Computed values

* O-precovered Ru(0001) (0.25 ML, hcp sites, 2×2), Br atom (bonded to Ti, and to Ru of the surface) of intact adsorbed TiBr4, coverage = 0.99/nm2: r²SCAN+rVV10 (remark: partly dissociated, with a bond stretched by over 18%; at best metastable, as a reacted form is lower; a bond of the surface opens) bond length Br-Ti 2.56 Å, bond length Br-Ru (to the surface) 2.56 Å, height above the adsorbate-free surface's top heavy atom 1.4 Å